r²SCAN predicts that Ti6N [P-31m, trigonal] has a formation energy per atom of -0.6 eV atom⁻¹.